Simulation summary

| formula | case | functional | remark | dTS(Si-H), breaking bond [angstrom] | magnitude of the imaginary frequency at the transition state in the rigid-slab approximation [cm^-1] | Bader charge on the adsorbate in the transition state (net) [e] | ZPE(TS) − ZPE(reactant state) [eV] |
|---|---|---|---|---|---|---|---|
| SiH3N(CH3)2* → SiH2N(CH3)2* + H* on the Si-terminated tetragonal MoSi2(112) surface with 4.0 N(CH3)2/nm² preadsorbed | cell cross-section 1.24 nm^2 | rev-vdW-DF2 | the surface itself rearranges | 1.82 | 333 | -0.30 | -0.04 |